* clean RuAl(110) surface, surface Al atom (bonded to 6 Ru and 4 Al, and to Ru of the adsorbate; level with the adsorbate-free surface's top heavy atom; one of 2 alike) beside reacted RuCp2 (split into C10H9Ru (on Al and Ru) and H (on Ru)), adsorbate coverage of 1.00 per nm²: r2SCAN+rVV10 (remark: other products may be lower) minimum Al–Ru bond length 2.54 Å, longest Al-Ru bond distance 2.64 Å, lower end of the Al–Al bond-length range 2.91 Å, maximum bond distance r<sub>max</sub>(Al–Al) 2.99 Å, d(Al–Ru_ads) 2.62 Å